DFT results

Q: What does HSE06 ΔSCF on r2SCAN+rVV10 geometries give for a surface Mg atom (bonded to 5 O, and to Cl of the adsorbate; 0.1 Å above the adsorbate-free surface's top heavy atom) beside the adsorbed product of the step TiCl4 → TiCl3* + Cl* on clean MgO(100) slab (areal coverage of 0.71 per square nanometer) (remark: its lab check passed, but had no case like this; the product may have lower forms)?
A: The XPS chemical shift of Mg 2p3/2 from the substrate component is 0.84 eV.